DFT results

Crystal	System	Theory	Bader effective charge of palladium in the ground state [e]	Bader charge on Pd in the core-hole state, including the charge of the hole [e]
clean (111) surface of palladium	surface Pd atom (bonded to 9 Pd, and to O of the adsorbate; 0.1 Å above the adsorbate-free surface's top heavy atom) beside intact adsorbed HCOOH, at a coverage of 0.95/nm²	r²SCAN on r²SCAN+rVV10 geometries	0.13	0.28